formula, symmetry, functional, E_f [eV atom⁻¹], expt.
SrC2, C2/m, hybrid DFT (HSE06), -0.05, SrC2 (I4/mmm): formation enthalpy -0.26 eV/atom (298 K)
CrCo2In, Fm-3m, DFT (PBEsol), 0.19, -